DFT results

Calculations on the chromium interstitial (Crᵢ) in cubic diamond (C) with HSE (remark: a lower state may be missing; this method missed its lab check) yield a maximum stable charge state of 2 e and a lowest thermodynamically stable charge state of -1 e.
Calculations on Zn on Sr's site in cubic SrTiO3 in Pm-3m with r²SCAN with HSE06 band edges (remark: the carriers may be the host's own; a charge may not be stable) yield a maximum stable charge state of 2 e.
Calculations on titanium at the yttrium position (TiY) in trigonal YOF with HSE (remark: this method missed its lab check) yield a maximum stable charge state of 1 e and a lowest thermodynamically stable charge state of -1 e.
With DD-RSH-CAM, we obtain for iron at the germanium position (FeGe) in zinc-blende GeSi (remark: a further charge may be stable; this method missed its lab check) a maximum stable charge state of 0.00 e.
Calculations on the cobalt interstitial (Coᵢ) in α-Ga₂O₃ in R3̄c, rhombohedral with HSE (remark: a lower state may be missing; a charge may not be stable; the carriers may be the host's own; a further charge may be stable; this method missed its lab check) yield a maximum stable charge state of 4 e.
With HSE, we obtain for F on O's site in wurtzite BeO in P63mc (remark: the carriers may be the host's own; a further charge may be stable; this method missed its lab check) a maximum stable charge state of 1 e and a lowest thermodynamically stable charge state of -1 e.
With r²SCAN with HSE06 band edges, we obtain for Re on Ta's site in B-Ta2O5 in C2/c a maximum stable charge state of 2 e and a lowest thermodynamically stable charge state of -3 e.
Calculations on chlorine at the arsenic position (ClAs) in AlIn₃As₄ in P4̄3m, cubic (an ordered alloy) with DD-RSH-CAM yield a maximum stable charge state of 2 e and a lowest thermodynamically stable charge state of 0.00 e.
Calculations on titanium at the indium position (TiIn) in GaInZnO₄ in R3m, rhombohedral with HSE (remark: a further charge may be stable; this method missed its lab check) yield a maximum stable charge state of 1 e and a lowest thermodynamically stable charge state of 0.00 e.
With r²SCAN with HSE06 band edges, we obtain for the zinc interstitial (Znᵢ) in B-Nb₂O₅ (remark: a lower state may be missing; a further charge may be stable) a maximum stable charge state of 2 e and a lowest thermodynamically stable charge state of 1 e.
With DD-RSH-CAM, we obtain for oxygen at the nitrogen position (ON) in Al₇InN₈ in Cm, monoclinic (an ordered alloy, on the 4b site with 3 Al + 1 In neighbours at a mean 1.92 Å) (remark: a lower state may be missing; a further charge may be stable; this method missed its lab check) a maximum stable charge state of 1 e and a lowest thermodynamically stable charge state of -1 e.
Calculations on interstitial P in alpha-SnO in P4/nmm with DD-RSH-CAM (remark: a further charge may be stable; a lower state may be missing; this method missed its lab check) yield a maximum stable charge state of 0.00 e and a lowest thermodynamically stable charge state of -1 e.
With DD-RSH-CAM, we obtain for interstitial As in monoclinic HfO2 in P21/c (remark: a lower state may be missing; this method missed its lab check) a maximum stable charge state of 5 e and a lowest thermodynamically stable charge state of -3 e.
With r²SCAN+rVV10 with HSE06 band edges, we obtain for the hydrogen interstitial (Hᵢ) in zinc-blende AlSb a maximum stable charge state of 1 e and a lowest thermodynamically stable charge state of -1 e.
With r²SCAN with HSE06 band edges, we obtain for interstitial Ni in wurtzite AlN in P63mc (remark: a lower state may be missing; a further charge may be stable) a maximum stable charge state of 2 e.
Calculations on the chromium interstitial (Crᵢ) in α-GeTe in R3m, rhombohedral with HSE (remark: a lower state may be missing; a further charge may be stable; a charge may not be stable; this method missed its lab check) yield a maximum stable charge state of 2 e.
With DD-RSH-CAM, we obtain for the boron interstitial (Bᵢ) in Al₇ScN₈ in Cm, monoclinic (an ordered alloy) (remark: a lower state may be missing; this method missed its lab check) a maximum stable charge state of 3 e and a lowest thermodynamically stable charge state of -3 e.
With r²SCAN with HSE06 band edges, we obtain for the manganese interstitial (Mnᵢ) in rutile (TiO₂) (remark: a lower state may be missing; a charge may not be stable; a further charge may be stable) a maximum stable charge state of 7 e.
With r²SCAN with HSE06 band edges, we obtain for magnesium at the aluminum position (MgAl) in α-Al₂O₃ (remark: a further charge may be stable; this method missed its lab check) a maximum stable charge state of 0.00 e and a lowest thermodynamically stable charge state of -1 e.
With DD-RSH-CAM, we obtain for silicon at the nitrogen position (SiN) in h-BN in P6₃/mmc, hexagonal (remark: this method missed its lab check) a maximum stable charge state of 3 e.
Calculations on yttrium at the germanium position (YGe) in cristobalite-like GeSe₂ in I4̄2d, tetragonal with DD-RSH-CAM (remark: this method missed its lab check) yield a maximum stable charge state of 1 e and a lowest thermodynamically stable charge state of -1 e.
Calculations on antimony at the zinc position (SbZn) in SnZn₂O₄ in P4₁22, tetragonal (on the 4c site with 4 O neighbours at a mean 1.99 Å) with r²SCAN with HSE06 band edges (remark: a further charge may be stable) yield a maximum stable charge state of 3 e and a lowest thermodynamically stable charge state of 0.00 e.
With HSE, we obtain for boron at the sulfur position (BS) in zinc-blende CdS in F4̄3m, cubic (remark: a further charge may be stable) a maximum stable charge state of 3 e and a lowest thermodynamically stable charge state of -1 e.
Calculations on Ag on Al's site in InAl3P4 in P-43m (an ordered alloy) with HSE yield a maximum stable charge state of 1 e and a lowest thermodynamically stable charge state of -2 e.